Computed values

GGA-PBEsol gives the (11-20) face of InGaO3 in R3c (7.9 Å thin film) an ionization potential (IP) of 6.94 eV.
HSE gives the (11-20) face of Pb2SSe in R-3m (8.6 Å thin film) an ionization potential (IP) of 5.11 eV.
GGA-PBE gives the (11-20) face of Al2CuSiN4 in P-6m2 (6.3 Å thin film) an ionization potential (IP) of 5.23 eV.
GGA-PBEsol predicts that the (11-20) face of AlInCaO4 in R3m (5.1 Å thin film) has an ionization potential (IP) of 5.12 eV.
HSE predicts that the (001) face of rock-salt PbTe in Fm-3m (9.7 Å thin film) has an ionization potential (IP) of 4.73 eV. As measured, PbTe (Fm-3m) has an ionisation energy of 5 eV (photoemission threshold).
optB88-vdW predicts that a freestanding sheet of WSeS in P-3m1 (3-layer slab) (remark: doubtful) has an ionization potential (IP) of 4.73 eV.
PBE0@PBE gives a freestanding sheet of MoWSe2Te2 in Pm (thickness 1 layer) an ionization potential (IP) of 5.39 eV.
revTPSS predicts that the (110) face of GeSiO4 in C2221 (15.0 Å thin film) has an ionization potential (IP) of 8.33 eV.
HSE06@PBE predicts that the (001) surface of rock-salt ZnO in Fm-3m (13.0 Å film) has an ionization potential (IP) of 6.62 eV. As measured, ZnO (P63mc) has an ionisation energy of 7.3 eV (n-type, depends on adsorbed gases).
GGA-PBEsol predicts that a Sn(Cr) center in a sheet of CrOCl (substitution level 1/8) (remark: doubtful) has an ionization potential (IP) of 5.64 eV.
GGA-PBE predicts that a freestanding sheet of Sb4Se3S3 has an ionization potential (IP) of 5.29 eV.
GGA-PBEsol gives the (11-20) face of AlGaN2 in P3m1 (6.3 Å thin film) an ionization potential (IP) of 5.91 eV.
LDA gives the (110) face of In2Si2O7 in C2/m (5.2 Å thin film) an ionization potential (IP) of 7.52 eV.
GGA-PBEsol predicts that the (100) face of AlGa4P4As in Imm2 (3.9 Å thin film) has an ionization potential (IP) of 5.51 eV.
GGA-PBE predicts that the (100) surface of alpha-CdSO4 in Pmn21 (13.0 Å film) has an ionization potential (IP) of 7.61 eV.
GGA-PBEsol gives the (100) surface of ZrO2 in Pca21 (5.3 Å film) an ionization potential (IP) of 7.36 eV.